| crystal | method | remark | 0 K thermochemical threshold energy [eV] |
|---|---|---|---|
| dissociative ionization of gas-phase SiF3(SH) by electron impact to give SiF2(SH)⁺ + F + 2e⁻ | PBE0-D3(BJ)//ωB97X-D3(BJ) | not checked against measurements | 14.59 |